Crystal, Case, Theory, Remark, Result
pristine monoclinic HfO2(001), "surface Hf atom (bonded to 4 O, and to 2 Cl of the adsorbate; 0.8 Å below the adsorbate-free surface's top heavy atom) beside intact adsorbed BCl3, surface coverage 0.95 nm⁻²", HSE06 ΔSCF on r2SCAN+rVV10 geometries, "its lab check passed, but had no case like this; the surface is metastable, as it has a lower form; at best metastable, as a reacted form is lower; a bond of the surface opens; less sure for a transition metal in a compound", core-level Hf 4f7/2 binding-energy shift (relative to the substrate's own line) 0.33 eV
"OH/H-terminated Ge(100)-(2×1) (one of each per dimer, all OH on the same side of the dimer row)", "Hf atom (bonded to 4 Cl, and to 2 O of the surface) of intact adsorbed HfCl4, surface coverage 0.78 nm⁻²", HSE06 ΔSCF on r2SCAN+rVV10 geometries, "not checked against measurements; at best metastable, as a reacted form is lower; less sure, as electrons probably drifted into a level that the hole pulls down; less sure for a transition metal in a compound", core-level Hf 4f7/2 binding-energy shift (relative to Hf bonded to 4 Cl in gaseous HfCl4) -2.66 eV
siloxane-terminated α-quartz SiO2(0001) surface, "Hf atom (in Cl3Hf; bonded to 3 Cl, and to 3 O of the surface) of the adsorbed product of the step HfCl4 → HfCl3* + Cl*, surface coverage 0.70 nm⁻²", HSE06 ΔSCF on r2SCAN+rVV10 geometries, not checked against measurements; the product may have lower forms; less sure for a transition metal in a compound, core-level Hf 4f7/2 binding-energy shift (relative to Hf bonded to 4 Cl in gaseous HfCl4) -1.19 eV
hydroxylated α-Al2O3(0001) termination with 15.3 μ-OH/nm², "Hf atom (in a molecule with no bond to the surface; bonded to 4 N) of intact adsorbed Hf(NEtMe)4, surface coverage 0.73 nm⁻²", PBEsol ΔSCF on r2SCAN+rVV10 geometries, not checked against measurements; less sure for a transition metal in a compound, core-level Hf 4f7/2 binding-energy shift (relative to Hf bonded to 4 N in gaseous Hf(NEtMe)4) -0.33 eV
bare GaN(10-10), "Hf atom (bonded to 4 Cl, and to 2 N of the surface) of intact adsorbed HfCl4, coverage 1.01 per nm²", r2SCAN ΔSCF on r2SCAN+rVV10 geometries, "not checked against measurements; less sure, as electrons probably drifted into a level that the hole pulls down; less sure for a transition metal in a compound", core-level Hf 4f7/2 binding-energy shift (relative to Hf bonded to 4 Cl in gaseous HfCl4) -1.99 eV; final-state (screening) part of the Hf 4f7/2 shift (relative to Hf bonded to 4 Cl in gaseous HfCl4) -1.88 eV
gaseous hafnium tetrafluoride (HfF4), "Hf atom (bonded to 4 F), isolated molecule", all-electron r2SCAN ΔSCF on r2SCAN+rVV10 geometries, "its lab check passed, but lacked some of these elements; less sure for a transition metal in a compound", core-level Hf 4f7/2 binding-energy shift (relative to Hf bonded to 4 Cl in gaseous HfCl4) 0.93 eV
monoclinic ZrO2(-111) hydroxylated to 4.5 bridged OH groups/nm², "Hf atom (bonded to O and 11 C, and to O of the surface) of intact adsorbed Hf(MeCp)2Me(OMe), surface coverage 0.75 nm⁻²", PBEsol ΔSCF on r2SCAN+rVV10 geometries, not checked against measurements; less sure for a transition metal in a compound, core-level Hf 4f7/2 binding-energy shift (relative to Hf bonded to O and 11 C in gaseous Hf(MeCp)2Me(OMe)) -0.07 eV
(0001)-oriented β-Si3N4 with surface concentrations of 6.0 × 10¹⁴ NH2/cm² and 6.0 × 10¹⁴ NH/cm², "Hf atom (in Cl5H5HfN3Si2; bonded to 3 N, and to 4 N of the surface) of the adsorbed product of the step Hf-N-H* + Si2Cl6 → Hf-N-Si(SiCl3)Cl2* + HCl (earlier: HfCl4 binds at N-H and loses Cl as HCl, then NH3 replaces the grafted group's Cl with NH2, releasing HCl (three times); SiCl3 = trichlorosilyl), surface coverage 0.67 nm⁻²", HSE06 ΔSCF on r2SCAN+rVV10 geometries, not checked against measurements; the product may have lower forms; less sure for a transition metal in a compound, core-level Hf 4f7/2 binding-energy shift (relative to Hf bonded to 4 Cl in gaseous HfCl4) -4.88 eV